Calculated properties

1. orthorhombic indium monobismuthide (space group Pmmn): DFT (PBEsol) d_max from In to its first coordination shell 3.371 Å
2. rhombohedral ordered MgS0.6Se0.2Te0.2 (space group R3m): DFT (PBEsol) heat of formation -1.22 eV per atom